Computed values

Compound & Symmetry & Case & Functional & Remark & Result & experimental value \\
\hline
MnWF6 & R-3 & - & PBE & - & formation energy -2.35 eV/atom & - \\
HfSeTe & P2/m & +2.4% uniaxial strain along [100] & MACE-MPA-0+D3(BJ) (machine-learned potential) & - & strain-induced change in total energy 1.573 meV per atom; longitudinal stress in uniaxial tension (+) or compression (−) 0.752 GPa & - \\
Mg2CdFeO4 & P4/mmm & at 2.5 GPa & PBEsol & - & relative volume variation -2.260 % & - \\
cubic Zn$_{3}$Sb$_{2}$ & Pn-3m, no. 224 & - & PBE+rVV10L & doubtful & density of states within about 0.2 eV of the Fermi energy 0.258 states/eV per atom & - \\
monoclinic TaNbW$_{2}$ & Pm, no. 6 & - & PET-OMAD-S (machine-learned potential) & - & average volume per atom 16.5 Å³/atom & - \\
Na2CoAlO4 & C2/m & - & PBE & doubtful: it includes the strain energy of another functional's geometry & formation energy -1.88 eV/atom & - \\
GaAl3O6 & Cm & -1.5% biaxial strain in the (001) plane & PBEsol & - & largest O–ligand distance in the first coordination shell 2.039 Å; strain perpendicular to the (001) plane 0.925 % & - \\
trigonal SnNCl & P3m1, no. 156 & -3% uniaxial strain along [1-100], other dimensions held & HSE06@PBE & - & computed band gap E$_{g}$ 2.22 eV & - \\
TiO2(B) & C2/m & +0.75% uniaxial strain along [010] & PBEsol & doubtful & direction-averaged hole mass m$_{h}$ (harmonic mean) 3.849 m_0 & unstrained TiO2 (anatase, I41/amd): hole mass 0.8 m_e (298 K) \\
tetragonal HfTiO$_{4}$ & P-4m2, no. 115 & - & PBEsol & - & average volume per atom 10.2 Å³/atom & - \\
KNaNiF4 & Fmm2 & - & PBE+U & - & largest atomic spin magnetic moment 1.779 Bohr magnetons & - \\
orthorhombic Co$_{2}$IrAl & Immm, no. 71 & - & PBEsol & - & mass per unit volume 11.58 g/cm³; mean nearest-neighbour distance 2.468 Å; a 2.833 Å; cell length b 4.097 Å; c lattice constant 8.329 Å; Ir-site bond length averaged over the 12 nearest neighbours 2.640 Å & - \\
hexagonal LiMg$_{2}$ & P6$_{3}$/mmc, no. 194 & - & PW91 & - & average volume per atom 21.8 Å³/atom & - \\
WS3 & P4/nmm & - & r2SCAN & doubtful: it includes the strain energy of another functional's geometry & formation energy -0.14 eV/atom & - \\
monoclinic Pt$_{5}$Ni$_{3}$Ge$_{2}$Si$_{6}$ & Pm, no. 6 & +2.4% uniaxial strain along [100] & PET-OMat-S (machine-learned potential) & - & strain-induced change in total energy 2.469 meV per atom; longitudinal stress in uniaxial tension (+) or compression (−) 2.245 GPa & - \\
rhombohedral ScAlO$_{3}$ & R3c, no. 161 & +0.8% biaxial strain in the (0001) plane & PET-MAD-S 1.6 (machine-learned potential) & - & strain-induced change in total energy 1.880 meV per atom; avg. in-plane stress (+ = tension) 3.861 GPa & - \\
Ta3WC2 & P-3m1 & P-3m1 order with 12% unlike pairs & PBE & doubtful: it includes the strain energy of another functional's geometry & formation energy -0.50 eV/atom & - \\
tetragonal KBiZr$_{2}$O$_{6}$ & P4/mmm, no. 123 & - & PBEsol & doubtful & direction-averaged hole mass m$_{h}$ (harmonic mean) 1.733 m_0 & - \\
VNbO4 & Cmmm & - & PBE & - & magnetization M 0.30 μB per atom & - \\
rhombohedral TaCr$_{4}$C$_{5}$ & R-3m, no. 166 & spins ferromagnetic & LAK & doubtful: it includes the strain energy of another functional's geometry & formation energy 0.12 eV/atom & - \\
rhombohedral Pb$_{2}$HfZrO$_{6}$ & R3m, no. 160 & - & PBE & - & computed smallest direct gap 3.086 eV & - \\
trigonal Hg$_{6}$SeS$_{2}$Te$_{3}$ & P31m, no. 157 & - & Stillinger-Weber (force field) & - & average volume per atom 29.6 Å³/atom & - \\
Cs2CuAlBr6 & P4/mmm & - & PET-OMAD-S (machine-learned potential) & - & lowest optical phonon frequency at Γ (imaginary shown as negative) -101.8 cm-1 & - \\
tetragonal Mg$_{7}$MnAs$_{4}$ & P-42m, no. 111 & at 3 GPa & r2SCAN+rVV10 & - & computed band gap E$_{g}$ 0.00 eV & - \\